{"formula": "HCOOH adsorbed on Si(100)-(2×1), with one Cl on each dimer atom", "case": "coverage 0.85 per nm², reacted: 1 of its O on 1 Si, its C on 1 Si, inserted into a surface bond, and in the surface 1 Si-Si bond opened", "xc": "RPBE-D3//r2SCAN+rVV10", "remark": "not checked against measurements; other products may be lower", "energy of reactive adsorption from the gas phase, negative for exothermic adsorption [eV]": 0.42}
{"formula": "HCOOH adsorbed on non-crystalline SiO2 after drying, with strained, exposed Si atoms and 1.4 free OH per square nanometre", "case": "coverage 0.69 per nm², reacted: split into CHO2 (on Si) and H (on O), 1 O-H bond opened", "xc": "rev-vdW-DF2//r2SCAN+rVV10", "remark": "the same calculation in r2SCAN+rVV10 missed its lab check; one small patch, and a learned potential made the glass; the surface is metastable, as it has a lower form; other products may be lower", "energy of reactive adsorption from the gas phase, negative for exothermic adsorption [eV]": -2.50}